Crystal, Symmetry, Theory, Lowest d-d exciton energy (BSE) [eV]
MgInCrO4 (magnesium indium chromium oxide), Imma, the spin-polarised Bethe-Salpeter equation (on G0W0's levels from HSE06), 1.85
ZnMnF6 (zinc manganese fluoride), R-3, the spin-polarised Bethe-Salpeter equation (on G0W0's levels from HSE06), 2.52